NbWB$_4$ (P$\bar{6}$m2, no. 187) / PBE / a-axis length: 3.038 Å / unit cell dimension c: 14.35 Å
rutile magnesium fluoride (P4$_2$/mnm, no. 136), (001) surface plane, 13.7 Å slab / r2SCAN (remark: doubtful: it includes the strain energy of another functional's geometry) / γ$_{surf}$: 1.17 J m⁻²
Ga$_2$NP (P$\bar{4}$m2, no. 115), $\mathrm{C_{N}}$ center, 1/8 substitution / PBEsol (remark: doubtful: it includes the strain energy of another functional's geometry) / substitutional energy: 2.10 eV
MgAlB$_4$ (Immm, no. 71), neutral $\mathrm{V_{B}}$ center, 24-atom supercell, referenced to the pure elements / PBEsol / formation enthalpy: 2.51 eV